1. TmPt₂ (space group Fd-3m): r²SCAN (remark: 4f moments left out) magnetization M 0.00 μB per atom